Calculated properties

optB88-vdW run on C₅Si₇ in P3m1 finished: N(E) within ~0.4 eV of E_F = 0.253 states/eV per atom